{"compound": "InB3AsSb3", "space_group": "Amm2, No. 38", "method": "TM", "volume [Å³/atom]": 20.3}